Computed values

Hf2SnSiO8 (space group I-4m2), +2% biaxial strain in the (001) plane by PBEsol => E<sub>strained</sub> − E<sub>unstrained</sub> 10.02 meV per atom, avg. in-plane stress (+ = tension) 6.500 GPa